Calculated properties

Task: estimate the optB88-vdW result for Ag substituting for Ru in Mo2RuAl5 (P4/mmm) (1 in 4).
Answer: electronic DOS in a window of about ±0.4 eV centered on the Fermi energy 0.630 states/eV per atom

Q: What does r²SCAN give for neutral V_Ra in F6MgRa2 (No. 139) (supercell of 45 atoms)?
A: The total spin magnetic moment of the cell is 2 μB and the highest spin moment of any atom is 0.307 μB.

Q: What does HSE give for a (110)-oriented surface of CdHgTe2 (No. 122) (film thickness 11.5 Å)?
A: The ionization potential (IP) is 5.50 eV.

Q: What does r²SCAN give for a (11-20)-oriented surface of GeO6PbTe (No. 149) (film thickness 7.7 Å)?
A: The calculated lowest direct band-gap energy E_dir is 2.828 eV.

Task: estimate the MS-PBEl result for In_Ag in Ag2Ba (No. 65) (1/16 substitution).
Answer: electronic DOS in a window of about ±0.4 eV centered on the Fermi energy 0.477 states/eV per atom

Task: estimate the r²SCAN result for Zn_Ga in AuGaZr (No. 62) (1/8 substitution) (remark: doubtful: the cells may differ in a second way, such as a distortion that only some of them made, so their differences needn't come from the stated change).
Answer: energy of substitution 1.06 eV

Task: estimate the GGA-PBEsol result for Zn2SeTe (Cm) (remark: without LO-TO splitting).
Answer: highest-frequency Γ mode without LO–TO splitting 213 cm-1

Q: What does optB86b-vdW give for the (100) surface of SrAu2Zn2 (I4/mmm) (8.4 Å film)?
A: The electron work function is 3.83 eV.

Q: What does GGA-PBEsol give for a (010)-oriented surface of potassium fluorozirconate (K2ZrF6) (No. 15) (film thickness 11.4 Å)?
A: The calculated Eg is 5.80 eV.

Q: What does GGA-PBEsol give for In2Mg6N (No. 225)?
A: The electronic DOS in a window of about ±0.4 eV centered on the Fermi energy is 0.402 states/eV per atom.

Task: estimate the HSE result for a (100)-oriented surface of IrTi4Zr (No. 12) (film thickness 12.1 Å).
Answer: electron work function 3.50 eV

Task: estimate the r²SCAN result for a (100)-oriented surface of InMgPt (No. 107) (film thickness 15.6 Å).
Answer: mean nearest-neighbour distance 2.739 Å, slab thickness d between the centres of the outermost atoms 14.11 Å and shortest nearest-neighbor distance 2.657 Å

Task: estimate the r2SCAN+SOC result for Hf4MoPd (No. 123).
Answer: electronic DOS in a window of about ±0.4 eV centered on the Fermi energy 1.137 states/eV per atom

Task: estimate the sX-LDA result for a (100) slab of Al2AsInP2 (film thickness ~8 Å, plane indexed on the ordered lattice, N replacing the outermost As atoms).
Answer: electron affinity (EA) 4.88 eV

Q: What does r²SCAN give for CaNbO8Ta2 (No. 8)?
A: The formation energy is -3.06 eV/atom.

Task: estimate the GGA-PBEsol result for As4BeCdSn2 (No. 121).
Answer: volume 24.6 Å³/atom

Q: What does r²SCAN give for C2InZnZr4 (No. 187)?
A: The formation energy is -0.73 eV/atom.

Q: What does GGA-PBEsol give for a (010)-oriented surface of Ba2BiCu2S5 (No. 12) (film thickness 8.1 Å)?
A: The calculated Eg is 0.00 eV.

Task: estimate the r2SCAN+D3(BJ) result for a (010)-oriented surface of C3Nb2Ti (No. 12) (film thickness 9.3 Å).
Answer: surface energy 3.93 J/m²

Q: What does GGA-PBEsol give for Co2Ni2GeSi3 (Fmm2)?
A: The unit-cell parameter a is 5.841 Å, the b is 6.642 Å, the lattice constant c is 9.449 Å, the ρ is 7.106 g/cm3, the mean nearest-neighbour distance is 2.342 Å and the shortest nearest-neighbor distance is 2.326 Å.

Task: estimate the DFT-LDA result for a (100)-oriented surface of As2GaIn4Sb3 (No. 44) (film thickness 6.7 Å) (remark: doubtful: it includes the strain energy of another functional's geometry).
Answer: surface energy 0.57 J/m²

Task: estimate the PBEsol+DMFT result for the (001) surface of Pt8Ni (I4/mmm) (5.8 Å film).
Answer: largest long-lived d-shell local moment in the paramagnetic state 0.590 μB, largest instantaneous d-shell moment m_inst 1.071 μB and mass enhancement factor 1.227

Q: What does WC give for a (11-20)-oriented surface of Al4InP3Sb2 (No. 160) (film thickness 4.1 Å)?
A: The ionization potential (IP) is 5.40 eV.

Q: What does r²SCAN give for Nb2Fe3Co (R-3m)?
A: The electronic DOS in a window of about ±0.4 eV centered on the Fermi energy is 0.976 states/eV per atom, the spin polarization around the Fermi energy is 17.92 % and the highest spin moment of any atom is 2.635 μB.

Q: What does HSE give for AsPd5V (No. 123)?
A: The electronic DOS in a window of about ±0.4 eV centered on the Fermi energy is 0.251 states/eV per atom, the spin polarization around the Fermi energy is 34.27 % and the highest spin moment of any atom is 2.022 μB.

Task: estimate the DFT-LDA result for neutral V_O in Cd2GaNaO4 (No. 121) (40-atom supercell, referenced to the pure elements) (remark: doubtful: it includes the strain energy of another functional's geometry).
Answer: ΔEf 3.53 eV

Q: What does SOGGA give for neutral V_Zn (6-fold site) in Au9LaZn3 (No. 2) (26-atom supercell, referenced to the pure elements) (remark: doubtful: it includes the strain energy of another functional's geometry)?
A: The ΔEf is 1.30 eV.

Q: What does r²SCAN give for CoIrSi (No. 129) (remark: doubtful: a missing or small moment may come from starting with too little spin, or none)?
A: The electronic DOS in a window of about ±0.4 eV centered on the Fermi energy is 1.002 states/eV per atom.

Task: estimate the GAM result for Hf15NbRh4Zn4 (No. 107).
Answer: electronic DOS in a window of about ±0.4 eV centered on the Fermi energy 0.671 states/eV per atom

Task: estimate the r2SCAN+rVV10 result for neutral Sn_Se (next to 6 Pb) in Cd2Pb2Se5Sn (No. 12) (30-atom supercell, referenced to the pure elements).
Answer: ΔEf 2.98 eV

Task: estimate the HSE result for Y_Au in auricupride (AuCu3) (1/8 substitution) (remark: doubtful).
Answer: energy of substitution 0.30 eV

Q: What does r²SCAN give for a (0001)-oriented surface of α-gallium(III) oxide (No. 167) (film thickness 9.0 Å)?
A: The mean nearest-neighbour distance is 1.878 Å, the slab thickness d between the centres of the outermost atoms is 6.952 Å and the shortest nearest-neighbor distance is 1.779 Å.